optB86b-vdW gives orthorhombic Li₂TlCl₃ (space group Immm) (remark: without LO-TO splitting) a highest zone-center phonon frequency of 356 cm-1. r²SCAN+D4 predicts that monoclinic K₂InI₅ (space group C2) (remark: without LO-TO splitting) has a highest zone-center phonon frequency of 176 cm-1. PBEsol predicts that MgZrNi2 (space group Fm-3m) (+0.75% shear strain between [001] and [110]) (remark: without LO-TO splitting) has a highest zone-center phonon frequency of 303 cm-1. PBEsol gives triclinic Ge₄S₇O (space group P1) (remark: without LO-TO splitting) a highest zone-center phonon frequency of 750 cm-1.